DFT results

Q: What does r²SCAN on r²SCAN+rVV10 geometries give for intact adsorbed Hf(OEt)4 on amorphous SiO<sub>2</sub> surface with OH at an areal density of 4.1 nm⁻² (coverage 0.34 per nm²) (remark: one small patch, and a learned potential made the glass; the surface is metastable, as it has a lower form; at best metastable, as a reacted form is lower)?
A: The E<sub>vac</sub>(with adsorbate) − E<sub>vac</sub>(without adsorbate) is -0.21 eV.